At the CCSD(T)//ωB97X-D3(BJ) level, the gas-phase dissociative ionization e⁻ + borazine → H5B3N3 (SMILES [B]1NBNBN1) + H⁺ + 2 e⁻ (remark: not checked against measurements) shows a minimum energy thermochemically required for the reaction at 0 K of 18.20 eV.

At the B2GP-PLYP-D3(BJ)//ωB97X-D3(BJ) level, H-atom loss on electron ionization of gaseous InH3(CO) (products: InH2(CO)⁺ + H + 2 e⁻) (remark: not checked against measurements) shows a minimum energy thermochemically required for the reaction at 0 K of 9.27 eV.

According to transition-state theory on rev-vdW-DF2//r²SCAN+rVV10, HfCl4 adsorbed on a full inhibitor layer of 3-hexyne (bound by hexyne → C6H9* + ½ H2; 2.8 per nm²), less one molecule per cell, on pristine TiN(100) (1.78 nm² surface unit cell) (remark: not checked against measurements; its electronic state is in doubt; with estimated vibrations) has an activation energy for molecular desorption from the Arrhenius equation at 250 °C of 1.56 eV, a lg(k_des/s⁻¹), molecular desorption, T = 150 °C of -0.6, a lg(k_des/s⁻¹), molecular desorption, T = 250 °C of 2.9 and a lg(k_des/s⁻¹), molecular desorption, T = 350 °C of 5.3.

At the rev-vdW-DF2 level, Hf_Mo in the first atomic plane of stepped Mo(321) shows a vertical position of Hf above the clean surface's outermost atoms of 0.26 Å, a Hf off-centering distance of 0.27 Å, a nearest-neighbor Hf–Mo distance of 2.76 Å, a q_Bader(Hf) of 0.74 e and a max. host atom displacement of 0.06 Å.

According to r²SCAN-D4//PBE0-D3(BJ), the gas-phase reaction PH2(tBu) + H2O → PH2(OH) + isobutane (remark: not checked against measurements; the barrier from the reactants' complex may be much higher) has an enthalpy of activation at 298 K (one step, relative to separated reactants) of 274.5 kJ mol⁻¹.

According to LC-ωPBE-D3(BJ)/SMD//B3LYP-D4, Si–O cleavage by H3PO4 at SiF2-O in the SiF2O(SiH2O)2 ring (strained-SiO2 cluster model, aqueous) (microsolvated by 3 extra waters, 1 mol/L etchant, associative route, not the most favorable path found) (remark: this method missed its lab check) has an effective activation Gibbs energy at 25 °C (maximum rise above the lowest preceding minimum, reactants included) of 40.6 kJ mol⁻¹.

At the dielectric-dependent range-separated hybrid r²SCAN level, Mg substitutional at the W site of freestanding single-layer 2H-WSe2 (remark: such values missed their lab check) shows a charge-state transition level (0/+) referenced to the VBM of 0.38 eV, a charge-state transition level (0/+) under the CBM of 2.20 eV, an ε(+1/0) vs. vacuum of -5.39 eV, a charge-state transition level (-/0) referenced to the VBM of 1.19 eV, a charge-state transition level (-/0) under the CBM of 1.39 eV and an ε(0/-1) vs. vacuum of -4.58 eV.

At the ωB97M-V//ωB97X-D3(BJ) level, the gas-phase dissociative ionization e⁻ + 1,4-C6H4F2 → C6H4F⁺ (SMILES Fc1cc[c]cc1) + F + 2 e⁻ (parent molecule: 1,4-difluorobenzene) shows a minimum energy thermochemically required for the reaction at 0 K of 13.93 eV.

At the transition-state theory on ωB97M-V//r²SCAN+rVV10 with a CCSD(T) cluster correction level, the reaction N-H* + SiH4 → N-SiH3* + H2 (first ligand exchange) on (0001) surface of β-Si3N4 covered by 6.0 NH2 and 6.0 NH per nm² (surface cell area 1.50 nm²) (remark: r2SCAN+rVV10 missed its lab check on barriers) shows a log k (base 10, s⁻¹) referenced to the adsorbed state, T = 300 °C of -2.2 and a log k (base 10, s⁻¹) referenced to the adsorbed state, T = 400 °C of -0.2.

According to PBE0-D3(BJ)//ωB97X-D3(BJ), the gas-phase dissociative ionization e⁻ + AlFI → AlF⁺ + I + 2 e⁻ (remark: not checked against measurements) has a minimum energy thermochemically required for the reaction at 0 K of 11.23 eV.

At the r²SCAN on r²SCAN+rVV10 geometries level, a C atom (bonded to 3 C and Hf; one of 2 alike) of gaseous methoxo(methyl)bis(methylcyclopentadienyl)hafnium (Hf(MeCp)2Me(OMe)) (free gas-phase molecule) shows a Bader effective charge of carbon in the ground state of -0.17 e and a Q_Bader of C (final state, incl. core-hole charge) of -1.25 e.

According to DFT-r2SCAN, a substitutional Y impurity at the W site in monoclinic WO3 (tungsten trioxide) [P21/c] has a number of unpaired electrons (q = -2) of 1 and a number of unpaired electrons (q = -3) of 0.0.

At the DFT-r2SCAN level, a substitutional As impurity at the Si site adjacent to a substitutional Mg impurity at the Si site in 4H-silicon carbide (4H polytype, charge +1, Cs symmetry, local vibrational mode: the 4th highest of 4, mostly of atoms other than the defect's Mg, in a phonon gap) shows a mode KE fraction on one C (2.12 Å from defect Mg) of 0.57, a normalized kinetic energy distribution (KED) weight of the Si atom contributing most to the mode out of 3 nearby of 0.08, a fraction of the mode's kinetic energy on a nearby Si atom (2nd largest contribution among 3 such atoms) of 0.07, a mode kinetic energy fraction on the 3rd-largest contributor of 3 nearby Si atoms of 0.07 and a KE(defect Mg)/KE(mode) of 0.03.

At the r²SCAN with a full core hole level, an O atom (neighbours In at 2.05 Å (which has 5 O), In at 2.09 Å (6 O), In at 2.09 Å (6 O)) in amorphous In-Ga oxide (In:Ga = 1:1) (defect-free, quenched sample 2, rearranged to a lower form, 1 eV broadening, energy scale calibrated to ZnO's measured peak) (remark: not checked against measurements; a learned potential made the glass) shows a X-ray absorption cross-section σ at O K-edge peak 1 of 3 of 0.91 Mb, an oxygen K-edge photoabsorption cross section at peak 2 of 3 of 0.80 Mb and an O K-edge absorption cross section at the 3rd of 3 peaks of 0.75 Mb.

According to r²SCAN + Landauer transport, the (41-54) twin–matrix interface in TaN (structure type WC) (remark: this method missed its lab check on pure metals' clean boundaries; a lower structure may exist; sensitive to the cell, as the crystal has few channels) has a RA of 67.0 fΩ m², an average reflection probability R of 67.7 % and a Landauer–Büttiker conductance per unit area of 0.01010 ×10¹⁵ S/m².

According to ωB97M-V//ωB97X-D3(BJ), gaseous Al(EtCp)Me (name: (ethylcyclopentadienyl)(methyl)aluminium) has a proportion of Al 3s character in the vertically ionised molecular orbital of 40 %, a proportion of Al 3p character in the vertically ionised molecular orbital of 27 %, a proportion of C 2p character in the vertically ionised molecular orbital of 22 %, a proportion of C 2s character in the vertically ionised molecular orbital of 4 %, a contribution from outside the free atoms' occupied shells to the orbital emptied by vertical ionisation of 5 % and an RMS radius of the orbital vacated by vertical ionization of 2.0 Å.